DFT results

## RhPd3Ge4 [Pm, #6]
DFT-r2SCAN results
interband contribution to ε2 at 0.5 eV: 48
interband contribution to ε2 at 0.75 eV: 21
interband contribution to ε2 at 1 eV: 21
interband contribution to ε2 at 1.25 eV: 24
interband contribution to ε2 at 1.5 eV: 22
interband contribution to ε2 at 2 eV: 21

## Pd2Bi [Cmcm]
DFT-r2SCAN results
interband contribution to ε2 at 3 eV: 12
interband contribution to ε2 at 5 eV: 7.2

## Sc5CuZn4 [P4/mmm, #123]
DFT-r2SCAN results
interband contribution to ε2 at 3 eV: 11
interband contribution to ε2 at 5 eV: 8.3

## SrCoZn [Imma, #74]
DFT-r2SCAN results
interband contribution to ε2 at 3 eV: 10
interband contribution to ε2 at 5 eV: 3.5

## Ba4AgAu3 [Pmm2, #25]
DFT-r2SCAN results
interband contribution to ε2 at 3 eV: 4.8
interband contribution to ε2 at 5 eV: 4.3

## MnRh2Ir [I4/mmm]
DFT-r2SCAN results
interband contribution to ε2 at 3 eV: 23
interband contribution to ε2 at 5 eV: 6.0

## Sc2MnAlC [P4/mmm]
DFT-r2SCAN results
interband contribution to ε2 at 3 eV: 15
interband contribution to ε2 at 5 eV: 7.0

## BaPdPt2In4 [R-3m, #166]
DFT-r2SCAN results
interband contribution to ε2 at 0.5 eV: 51
interband contribution to ε2 at 0.75 eV: 52
interband contribution to ε2 at 1 eV: 30
interband contribution to ε2 at 1.25 eV: 25
interband contribution to ε2 at 1.5 eV: 19
interband contribution to ε2 at 2 eV: 9.9

## TaWZn4 [F-43m]
DFT-r2SCAN results
interband contribution to ε2 at 3 eV: 19
interband contribution to ε2 at 5 eV: 8.2

## WPt9Ga2 [P4/mmm, #123]
DFT-r2SCAN results
interband contribution to ε2 at 0.5 eV: 49
interband contribution to ε2 at 0.75 eV: 33
interband contribution to ε2 at 1 eV: 34
interband contribution to ε2 at 1.25 eV: 39
interband contribution to ε2 at 1.5 eV: 36
interband contribution to ε2 at 2 eV: 38

## BaPd3Si [Imma, #74]
DFT-r2SCAN results
interband contribution to ε2 at 3 eV: 9.7
interband contribution to ε2 at 5 eV: 4.7

## Nb3Zn3N [Fd-3m, #227]
DFT-r2SCAN results
interband contribution to ε2 at 0.5 eV: 57
interband contribution to ε2 at 0.75 eV: 39
interband contribution to ε2 at 1 eV: 41
interband contribution to ε2 at 1.25 eV: 33
interband contribution to ε2 at 1.5 eV: 24
interband contribution to ε2 at 2 eV: 22

## CaIrZnSn [C2/m]
DFT-r2SCAN results
interband contribution to ε2 at 3 eV: 9.6
interband contribution to ε2 at 5 eV: 6.2

## VAs [I41md, #109]
DFT-r2SCAN results
interband contribution to ε2 at 3 eV: 17
interband contribution to ε2 at 5 eV: 13

## MoNiP [Pnma, #62]
DFT-r2SCAN results
interband contribution to ε2 at 0.5 eV: 64
interband contribution to ε2 at 0.75 eV: 36
interband contribution to ε2 at 1 eV: 32
interband contribution to ε2 at 1.25 eV: 26
interband contribution to ε2 at 1.5 eV: 24
interband contribution to ε2 at 2 eV: 21

## Sm5Ga3 [P4/ncc, #130]
DFT-r2SCAN results
interband contribution to ε2 at 3 eV: 9.8
interband contribution to ε2 at 5 eV: 8.1

## Ba3Cu4P4 [P-3m1]
DFT-r2SCAN results
interband contribution to ε2 at 3 eV: 6.9
interband contribution to ε2 at 5 eV: 8.0

## LuPtGa [Pnma, #62]
DFT-r2SCAN results
interband contribution to ε2 at 0.5 eV: 80
interband contribution to ε2 at 0.75 eV: 51
interband contribution to ε2 at 1 eV: 34
interband contribution to ε2 at 1.25 eV: 21
interband contribution to ε2 at 1.5 eV: 16
interband contribution to ε2 at 2 eV: 11

## MgInGa14 [Amm2, #38]
DFT-r2SCAN results
interband contribution to ε2 at 0.5 eV: 284
interband contribution to ε2 at 0.75 eV: 147
interband contribution to ε2 at 1 eV: 86
interband contribution to ε2 at 1.25 eV: 62
interband contribution to ε2 at 1.5 eV: 42
interband contribution to ε2 at 2 eV: 23

## LaYGa6 [P4/mmm, #123]
DFT-r2SCAN results
interband contribution to ε2 at 3 eV: 10
interband contribution to ε2 at 5 eV: 7.0

## Nb2W6Mo3 [C2/m, #12]
DFT-r2SCAN results
interband contribution to ε2 at 3 eV: 20
interband contribution to ε2 at 5 eV: 23

## Sc6GeP2S3 [C2/m]
DFT-r2SCAN results
interband contribution to ε2 at 0.5 eV: 5.2
interband contribution to ε2 at 0.75 eV: 3.6
interband contribution to ε2 at 1 eV: 4.3
interband contribution to ε2 at 1.25 eV: 5.6
interband contribution to ε2 at 1.5 eV: 6.6
interband contribution to ε2 at 2 eV: 9.5

## CuGeTe4 [C2/m]
r2SCAN+rVV10 results
interband contribution to ε2 at 0.5 eV: 110
interband contribution to ε2 at 0.75 eV: 88
interband contribution to ε2 at 1 eV: 56
interband contribution to ε2 at 1.25 eV: 39
interband contribution to ε2 at 1.5 eV: 29
interband contribution to ε2 at 2 eV: 11

## Mg9In2Al [P4/mmm, #123]
DFT-r2SCAN results
interband contribution to ε2 at 3 eV: 5.8
interband contribution to ε2 at 5 eV: 0.98

## Pa2NpO6 [P-3m1, #164]
r2SCAN+U results
interband contribution to ε2 at 0.5 eV: 5.0
interband contribution to ε2 at 0.75 eV: 4.5
interband contribution to ε2 at 1 eV: 5.7
interband contribution to ε2 at 1.25 eV: 3.3
interband contribution to ε2 at 1.5 eV: 2.5
interband contribution to ε2 at 2 eV: 1.8

## Ti2AsTe2 [R-3m, #166]
r2SCAN+rVV10 results
interband contribution to ε2 at 0.5 eV: 15
interband contribution to ε2 at 0.75 eV: 15
interband contribution to ε2 at 1 eV: 10
interband contribution to ε2 at 1.25 eV: 16
interband contribution to ε2 at 1.5 eV: 16
interband contribution to ε2 at 2 eV: 14

## Ag5In2Ga2 [C2/m, #12]
DFT-r2SCAN results
interband contribution to ε2 at 3 eV: 9.9
interband contribution to ε2 at 5 eV: 3.0

## NdPt5 [P6/mmm]
DFT-r2SCAN results
interband contribution to ε2 at 0.5 eV: 55
interband contribution to ε2 at 0.75 eV: 41
interband contribution to ε2 at 1 eV: 54
interband contribution to ε2 at 1.25 eV: 38
interband contribution to ε2 at 1.5 eV: 30
interband contribution to ε2 at 2 eV: 24

## LaAg3Al2 [Cmcm, #63]
DFT-r2SCAN results
interband contribution to ε2 at 0.5 eV: 58
interband contribution to ε2 at 0.75 eV: 41
interband contribution to ε2 at 1 eV: 39
interband contribution to ε2 at 1.25 eV: 26
interband contribution to ε2 at 1.5 eV: 26
interband contribution to ε2 at 2 eV: 18

## perovskite CaNbO3
DFT-r2SCAN results
interband contribution to ε2 at 0.5 eV: 5.6
interband contribution to ε2 at 0.75 eV: 2.2
interband contribution to ε2 at 1 eV: 1.5
interband contribution to ε2 at 1.25 eV: 1.2
interband contribution to ε2 at 1.5 eV: 1.0
interband contribution to ε2 at 2 eV: 0.38

## NaBaPt2Pb4 [Amm2, #38]
DFT-r2SCAN results
interband contribution to ε2 at 3 eV: 14
interband contribution to ε2 at 5 eV: 6.3

## NiCu2 [Cmcm, #63]
DFT-r2SCAN results
interband contribution to ε2 at 0.5 eV: 63
interband contribution to ε2 at 0.75 eV: 49
interband contribution to ε2 at 1 eV: 43
interband contribution to ε2 at 1.25 eV: 36
interband contribution to ε2 at 1.5 eV: 27
interband contribution to ε2 at 2 eV: 20